{"formula": "Cd4 Co1 Cu3", "sg": "P4/mmm", "xc": "DFT (LDA)", "DOS near E_F (about ±0.4 eV) [states/eV per atom]": 0.532, "spin polarization around the Fermi energy [%]": -21.01, "G_VRH [GPa]": 32.13, "E_VRH [GPa]": 89.16, "elastic stiffness constant C11 [GPa]": 213.0, "elastic stiffness constant C12 [GPa]": 53.82}
{"formula": "Hf2Zr2FeCoNi2", "sg": "Amm2", "case": "1 + 1 superlattice", "xc": "rMS-RPBEl", "DOS near E_F (about ±0.4 eV) [states/eV per atom]": 0.811}
{"formula": "Fe2 Ge1 Mn2 Sc4 Si3", "sg": "Pm", "case": "2 + 2 superlattice", "xc": "r²SCAN+rVV10", "DOS near E_F (about ±0.4 eV) [states/eV per atom]": 0.644, "spin polarization around the Fermi energy [%]": -16.86, "highest spin moment of any atom [μ_B]": 3.522}
{"formula": "Co1 Ir1 Zr4", "sg": "I422", "xc": "MN12-L", "DOS near E_F (about ±0.4 eV) [states/eV per atom]": 1.045}
{"formula": "Mo5 Nb2 W5", "sg": "P2/m", "case": "1 + 1 superlattice", "xc": "DFT-PBEsol", "DOS near E_F (about ±0.4 eV) [states/eV per atom]": 0.493, "G_VRH [GPa]": 131.3, "E_VRH [GPa]": 341.0, "Poisson's ratio (Hill)": 0.299, "isotropic aggregate V_P [km/s]": 5.737, "speed of sound (shear waves, polycrystal) [km/s]": 3.073}
{"formula": "Ge1 Ni2 Sr1", "sg": "Pmmn", "xc": "DFT-r2SCAN", "remark": "doubtful: the average over energy may be far from the value at the Fermi level itself, and can even change the other way", "DOS near E_F (about ±0.4 eV) [states/eV per atom]": 0.475}
{"formula": "Ca1 Ge4 Ni2 Sn2 Sr1", "sg": "Amm2", "case": "1 + 1 superlattice", "xc": "DFT-r2SCAN", "DOS near E_F (about ±0.4 eV) [states/eV per atom]": 0.348}
{"formula": "Au4 Bi1 In2 Sb1", "sg": "Amm2", "case": "2 + 2 superlattice", "xc": "BEEF-vdW", "DOS near E_F (about ±0.4 eV) [states/eV per atom]": 0.413}
{"formula": "Al1 Co2 Cu2 Ga1 Ru2", "sg": "P4mm", "case": "2 + 2 superlattice", "xc": "DFT-HSE06", "remark": "doubtful: the cell isn't fully relaxed", "DOS near E_F (about ±0.4 eV) [states/eV per atom]": 0.375, "spin polarization around the Fermi energy [%]": -38.45, "highest spin moment of any atom [μ_B]": 1.883}
{"formula": "Ge1 Ru2 Si1", "sg": "Fm3̄m", "case": "1 + 1 superlattice", "xc": "DFT-PBEsol", "DOS near E_F (about ±0.4 eV) [states/eV per atom]": 0.189}
{"formula": "B1 C1 Sc6", "sg": "P2/m", "case": "1 + 1 superlattice", "xc": "AM05", "remark": "doubtful: the average over energy may be far from the value at the Fermi level itself, and can even change the other way", "DOS near E_F (about ±0.4 eV) [states/eV per atom]": 1.224}
{"formula": "Ge2 Ti1 Zr1", "sg": "Pmma", "xc": "LAK", "remark": "doubtful", "DOS near E_F (about ±0.4 eV) [states/eV per atom]": 0.467}
{"formula": "TaPd", "sg": "P4/nmm", "xc": "HSE12+SOC", "DOS near E_F (about ±0.4 eV) [states/eV per atom]": 0.350}
{"formula": "Au1 Pt3", "sg": "Pm3̄m", "xc": "LAK", "remark": "doubtful", "DOS near E_F (about ±0.4 eV) [states/eV per atom]": 1.079}
{"formula": "C1 Hf2 Zr2", "sg": "P4/mmm", "case": "1 + 1 superlattice", "xc": "HSE03", "DOS near E_F (about ±0.4 eV) [states/eV per atom]": 0.946}
{"formula": "Hf1 N4 Sc2 Zr1", "sg": "P4/mmm", "case": "1 + 1 superlattice", "xc": "r²SCAN+rVV10", "DOS near E_F (about ±0.4 eV) [states/eV per atom]": 0.212}
{"formula": "Au4 La1 Sn4 Sr1", "sg": "P4mm", "case": "1 + 1 superlattice", "xc": "DFT-r2SCAN", "DOS near E_F (about ±0.4 eV) [states/eV per atom]": 0.371}
{"formula": "VCrGaC", "sg": "P-3m1", "xc": "MS-B86bl", "DOS near E_F (about ±0.4 eV) [states/eV per atom]": 0.613}
{"formula": "Al1 Zr2", "sg": "Cmcm", "xc": "DFT-PBEsol", "DOS near E_F (about ±0.4 eV) [states/eV per atom]": 0.893}
{"formula": "Ir1 Rh1 Ti1 Zn1", "sg": "F4̄3m", "xc": "DFT (LDA)", "remark": "doubtful: the average over energy may be far from the value at the Fermi level itself, and can even change the other way", "DOS near E_F (about ±0.4 eV) [states/eV per atom]": 0.276}
{"formula": "Co1 Fe1 Ni1 Pt1", "sg": "Pmm2", "case": "1 + 1 superlattice", "xc": "SCAN", "DOS near E_F (about ±0.4 eV) [states/eV per atom]": 0.578, "spin polarization around the Fermi energy [%]": -50.58, "highest spin moment of any atom [μ_B]": 3.220}
{"formula": "As1 Cu1 Se1", "sg": "Pnma", "xc": "DFT-PBEsol", "DOS near E_F (about ±0.4 eV) [states/eV per atom]": 0.160}
{"formula": "Al2 Co2 Ga1", "sg": "P3̄m1", "xc": "DFT-PBEsol", "DOS near E_F (about ±0.4 eV) [states/eV per atom]": 0.746}
{"formula": "Zr2CN", "sg": "Pmmm", "case": "3 + 3 superlattice", "xc": "DFT-PBEsol", "DOS near E_F (about ±0.4 eV) [states/eV per atom]": 0.268, "G_VRH [GPa]": 178.9, "E_VRH [GPa]": 433.7, "Poisson's ratio (Hill)": 0.212, "isotropic aggregate V_P [km/s]": 8.342, "speed of sound (shear waves, polycrystal) [km/s]": 5.043}
{"formula": "Pd1 Ta2", "sg": "P4/nmm", "xc": "revTPSS", "DOS near E_F (about ±0.4 eV) [states/eV per atom]": 0.787}
{"formula": "Hf2InC", "sg": "R-3m", "xc": "DFT-PBEsol", "DOS near E_F (about ±0.4 eV) [states/eV per atom]": 0.277}
{"formula": "Ca1 Sb2 Ti1", "sg": "R3̄m", "xc": "DFT-HSE06", "DOS near E_F (about ±0.4 eV) [states/eV per atom]": 0.237}
{"formula": "Co3 Mo4 Nb2 Ru3", "sg": "Pmm2", "case": "2 + 2 superlattice", "xc": "DFT-r2SCAN", "DOS near E_F (about ±0.4 eV) [states/eV per atom]": 0.946, "spin polarization around the Fermi energy [%]": -15.24, "highest spin moment of any atom [μ_B]": 1.350}
{"formula": "Fe1 Ge3 La1", "sg": "I4mm", "xc": "DFT-r2SCAN", "DOS near E_F (about ±0.4 eV) [states/eV per atom]": 0.476}
{"formula": "WPt2Pd2", "sg": "C2/m", "xc": "GAM", "DOS near E_F (about ±0.4 eV) [states/eV per atom]": 0.731}
{"formula": "C2 Nb1 W1", "sg": "Pmm2", "case": "3 + 3 superlattice", "xc": "DFT-PBEsol", "DOS near E_F (about ±0.4 eV) [states/eV per atom]": 0.520}
{"formula": "Ti6SnPb", "sg": "Pm-3", "case": "1 + 1 superlattice", "xc": "DFT (LDA)", "DOS near E_F (about ±0.4 eV) [states/eV per atom]": 1.542}